Calculated properties

clean (110) surface of RuAl, Hf atom (bonded to 4 Cl, and to Al of the surface) of intact adsorbed HfCl4, areal coverage of 1.00 per square nanometer | r2SCAN+rVV10 (remark: at best metastable, as a reacted form is lower) | d(Hf–Cl): 2.46 Å | bond length between adsorbate Hf and surface Al: 2.57 Å | height along the surface normal, measured from the adsorbate-free slab's topmost heavy atom: 2.2 Å